According to r2SCAN ΔSCF, an O atom (bonded to 2 Zr at 1.99 to 2.18 Å and 1 La at 2.19 Å; bonded to the added La; 2.6 Å into the monoclinic ZrO2(010) from the electrode's outer plane) at La on Ti's site (0.6 Å outside the electrode's outer plane) in a stack of m-ZrO2(010) with TiN(001) top and bottom electrodes and 5.5 additional O atoms per nm² (remark: atoms' shifts narrowly missed their lab check; one small model of the interface) has a core-level O 1s binding-energy shift (relative to the same atom without the defect) of 0.01 eV. At the DFT (r2SCAN) level, S on N's site next to Sc on Ga's site in wurtzite GaN (space group P63mc) (charge +1, atom: S with 3 Ga at 2.25 to 2.26 Å and 1 Sc at 2.48 Å, part of the defect) shows a Bader charge of S (ground state) of -1.06 e. According to rev-vdW-DF2, the band of the torsion of OH bonded to Hf (one mode per cell) at the reacting site after the step O-HfCl(OH)2* + H2O → O-Hf(OH)3* + HCl (earlier: HfCl4 binds at O-H and loses Cl as HCl, then H2O replaces the grafted group's Cl with OH, releasing HCl (twice)) on α-cristobalite SiO2(101) with 4.9 single silanols per nm² (1.6 nm² cell) (remark: not checked against measurements; the product may have lower forms; less sure, as it couples to atoms that were held) has an infrared intensity (per cell, field normal to the surface) of 21 km/mol. At the level of a mean-field microkinetic model on r2SCAN+rVV10//rev-vdW-DF2 (worse than guessing on published processes), thermal atomic layer deposition of W on W(110) using W((CH3)3CN)2(N(CH3)2)2 followed by B2H6 (doses: 10 Pa for 2 s then 100 Pa for 10 s, with 5 s purges) (remark: this model missed its lab check; the model has no sink for the precursor's carbon, so any that stays limits growth; no growth of W, with solid B favoured; that may be false, as this functional puts deposition too far uphill) shows a net W growth per cycle (200 °C) of 0.00 atoms/nm², a net W growth per cycle (300 °C) of 0.00 atoms/nm² and a net W growth per cycle (400 °C) of 0.00 atoms/nm². According to RPBE//rev-vdW-DF2, the SiH2I2* → SiH2I* + I* step on PtSi(011) with Si termination, axes b < a < c, and 5.1 F per nm² preadsorbed (supercell area of 1.58 nm²) (remark: the barrier may be too high, as the path starts above the reactants' lowest state; the surface itself rearranges; the layer rearranges into a higher form than its reference, and a lower one may exist) has a reverse activation barrier from the separately adsorbed products of 0.45 eV and an energy of the transition state relative to the gas-phase reactant of 1.76 eV. According to r2SCAN ΔSCF on r2SCAN+rVV10 geometries, an N atom (in C16H41HfN4, which has no bond to the surface; bonded to H, 2 C and Hf) of reacted Hf(NEt2)4 (turned into C16H41HfN4 (with H from the slab, with no bond to the surface)) on H_fcc/Ru(0001) at θ_H = 1 (adsorbate coverage of 0.63 per nm²) (remark: not checked against measurements; other products may be lower; the hole is probably overscreened in this small cell) has a core-level N 1s binding-energy shift (relative to N bonded to 2 C and Hf in gaseous Hf(NEt2)4, after adding the adsorbate-free surface's work function) of 3.26 eV and a final-state (screening) part of the N 1s shift (relative to N bonded to 2 C and Hf in gaseous Hf(NEt2)4, after adding the adsorbate-free surface's work function) of -0.96 eV. According to r2SCAN on HSE06 geometries, Li on Ga's site next to interstitial H in β-Ga2O3 (space group C2/m) (charge +1, spin 1, on the Ga site with 4 O at a mean 1.84 Å, about Cs symmetry, nucleus: Ga with 4 O at 1.83 to 1.86 Å, 3.26 Å from the atom with the most spin, mean of 2 alike) (remark: the isotropic part lacks core polarization; in a test radical the isotropic part was over 25% off the all-electron value) has an isotropic ⁶⁹Ga hyperfine coupling a of -12.8 MHz and an axial ⁶⁹Ga hyperfine coupling b (A∥ = a + 2b) of 0.35 MHz. According to PBEsol on r2SCAN geometries, tungsten diffusion by exchange with a vacancy in iridium monosilicide (IrSi) (space group Pnma) (Ir sublattice, paired with V_Ir, lattice parameters b < a < c) (remark: the same calculation in r2SCAN missed its lab check; a lower path may be missing) has an activation energy of diffusion at a fixed vacancy concentration of 3.23 eV. At the rev-vdW-DF2 level, PtI_ads on platinum (111) shows a net Bader charge on the adsorbate of 0.05 e, a work function change on adsorption (one adsorbate per 1.29 nm²) of -0.38 eV and a highest harmonic wavenumber of the adsorbate of 155 cm-1. According to r2SCAN on r2SCAN+rVV10 geometries, a surface Ti atom (bonded to 5 N, and to S of the adsorbate; level with the adsorbate-free surface's top heavy atom) beside intact adsorbed COS on pristine TiN(100) (adsorbate coverage of 0.86 per nm²) has a Bader charge of Ti (ground state) of 1.85 e and a Bader charge of Ti (with the core hole, counting its charge) of 1.47 e. According to r2SCAN on r2SCAN+rVV10 geometries, a Si atom (in SiH3; bonded to 3 H, and to O of the surface) of the adsorbed product of the step O-H* + SiH3(NiPr2) → O-SiH3* + HNiPr2 on hydroxylated rutile SnO2(110), 4.7 OH_t and 4.7 OH_b per nm² (adsorbate coverage of 0.78 per nm²) (remark: the product may have lower forms) has a Bader charge of Si (ground state) of 2.78 e, a Bader charge of Si (with the core hole, counting its charge) of 2.22 e and an adsorbate's gain of Bader electrons with the core hole (which overstates the charge transfer) of 0.28. According to r2SCAN+rVV10//rev-vdW-DF2, N(CH3)2 elimination from surface-bound Ti(N(CH3)2)4, giving adsorbed Ti(N(CH3)2)3 and adsorbed N(CH3)2, on Si/Ti-terminated Ti5Si3(0001) (remark: the same calculation in rev-vdW-DF2 missed its lab check; run without spin, with rev-vdW-DF2's change with spin added; the program warned about an electronic state) has an activation barrier from the adsorbed reactant of 0.78 eV and an energy of the transition state relative to the gas-phase reactant of -2.81 eV.